Calculated properties

crystal	space group	system	theory	remark	net spin magnetic moment per cell [μ_B]	maximum spin magnetic moment on a single atom [μ_B]
Ga3AlN2P2	P3m1, no. 156	Pb at the Al position (PbAl), substituted fraction x = 1/4	DFT (PBEsol)	doubtful	0.313	0.055
Tl2MnGeTe4	I-42m, no. 121	Al at the Ge position (AlGe), substituted fraction x = 1/4	DFT (PBE)	doubtful	0.005	4.681
La3Sc2InN6	P3m1	neutral N vacancy (site 1 of 6), 36-atom cell	DFT (PBE)	doubtful: the moment doesn't fit the electron count, so bands are partly filled on this k-mesh	0.875	0.048
paraelectric antimony sulfoiodide	-	Ge at the Sb position (GeSb), substituted fraction x = 1/8	r2SCAN+rVV10	-	1	0.227
GeSiO4	I-4, no. 82	Al at the Ge position (AlGe), substituted fraction x = 1/5	PBE+D3	-	1	0.107
Zr3TiO8	I-42m, no. 121	neutral Zr vacancy (VZr) (8-fold site), 24-atom supercell	DFT (PBE)	-	4	0.471
InAl2GaO6	R3, no. 146	neutral In vacancy (VIn), 40-atom supercell	r2SCAN meta-GGA	-	3	0.611
Na3As	P63/mmc	neutral Na-on-As antisite, 24-atom cell	optB88-vdW	doubtful	0.221	0.035